With LAK, we obtain for N_O in the TaC(001)–m-HfO2(001)–TaC(001) capacitor stack (interface 1, m-HfO2 side, 9.1 Å from the electrode's surface plane, site bonded to 3 Hf, 7.5×10¹³ /cm²) (remark: one site in one model; not checked against measurements) a ΔE_f at the gate-electrode Fermi level, N2 and O2 molecules as references of 2.90 eV.